Computed values

Crystal, Symmetry, System, lab value, Method, Calculated band gap [eV]
CuAu-ordered Ga2PAs, P-4m2, -1% biaxial strain in the (001) plane, "unstrained GaP0.5As0.5 (alloy, F-43m): band gap 2.05 eV", HSE06, 1.78